First-principles data

According to r2SCAN+rVV10, Cs₆SCl₂ [Pnnm, no. 58] has a volume of 59.2 Å³/atom.